Calculated properties

formula	space group	case	functional	remark	E_surf [J m-2]
PdPt4Fe5 (110)	P2/m, #10	4.6 Å film	HSE06	doubtful: it includes the strain energy of another functional's geometry	1.90